Q: What does GAM give for HgP2 (space group Pna21) (remark: doubtful)?
A: The electron band mass is 0.26 m_e.

Q: What does HISS give for CuSrSF(100) (space group P4/nmm) (t_film = 13.6 Å) (remark: doubtful: it includes the strain energy of another functional's geometry)?
A: The surface energy σ is 0.7 J/m2.